DFT (LDA) gives Rh3IrHf4As4 (#215) a m_e* of 0.13 mₑ.
DFT (PBEsol) predicts that ZrHfSiO6 (#156) (in the HfZrTiO6 lattice) has a m_e* of 1.42 mₑ.
DFT (PBEsol) gives Ag6AsPS6 (R3) (at 1.5 GPa) a m_e* of 0.46 mₑ.
HSE06+D3 predicts that CH4N2Se (P4/nmm) (at 0.5 GPa) has a m_e* of 0.73 mₑ.